Computed values

We ran r²SCAN ΔSCF on r²SCAN+rVV10 geometries on an N atom (bonded to 2 C and Si, and to Ti of the surface) of intact adsorbed SiMe3(NMe2) on pristine TiN (100) facet (adsorbed at an areal density of 0.86/nm²) (remark: not checked against measurements) and found that its N 1s core-level shift in the initial-state approximation, referenced to N bonded to 2 C and Si in gaseous Me3SiNMe2 and vacuum-aligned by adding the adsorbate-free surface's work function is 1.56 eV.